DFT results

A substitutional B impurity at the Hf site (B_Hf) in monoclinic hafnium dioxide (P21/c) (M_tot = 1 μ_B at q = 0, M_tot = 0 μ_B at q = -1) was studied in r2SCAN (remark: it has rearranged away from the named sites; the host also self-traps holes; from an extrapolated curve; such barriers missed their lab check, and real ones can be far lower), where its height of the crossing point above the initial-state minimum in the configuration coordinate diagram, hole capture at q = -1 equals 0.11 eV and its hole capture barrier from Marcus theory (initial charge state -1) equals 0.16 eV.